| formula | symmetry | system | functional | remark | result | experiment |
|---|---|---|---|---|---|---|
| GeO$_2$ | C2/m, monoclinic | - | DFT (r2SCAN) | doubtful | harmonic mean of the directional hole effective masses 3.625 m_0 | - |
| Cs2SiAsP | Ima2 | - | LAK | - | harmonic mean of the directional hole effective masses 0.798 m_0 | - |
| anatase TiO$_2$ | - | +1.5% shear strain between [001] and [110] | DFT-PBEsol | doubtful | harmonic mean of the directional hole effective masses 1.409 m_0 | unstrained TiO2 (anatase, I41/amd): hole mass = 0.8 m_e (298 K) |
| ordered Hf$_{0.5}$Zr$_{0.5}$O$_2$ | P$\bar{4}$m2, tetragonal | +1.2% biaxial strain in the (001) plane | rev-vdW-DF2 | doubtful | harmonic mean of the directional hole effective masses 1.432 m_0 | - |
| CaC2 | I4/mmm | +4.5% biaxial strain in the (001) plane | optB88-vdW | - | harmonic mean of the directional hole effective masses 2.310 m_0; strain-induced change in total energy 22.64 meV/atom; mean biaxial stress (tension positive) 4.531 GPa | - |
| 3R-MoSe$_2$ | - | +2% uniaxial strain along [0001], other dimensions held | vdW-DF-cx | - | harmonic mean of the directional hole effective masses 1.069 m_0 | MoSe2 (phase not stated): hole mass = 0.75 m_e (monolayer, spin-resolved, heavier of two spin-split valence bands) |
| brannerite-type ZnV2O6 | C2/m | - | vdW-DF-cx | - | harmonic mean of the directional hole effective masses 1.242 m_0 | - |
| AlSc$_2$AgO$_5$ | P3m1, trigonal | - | r2SCAN+rVV10 | - | harmonic mean of the directional hole effective masses 1.621 m_0; median energy of optical transitions 7.506 eV | - |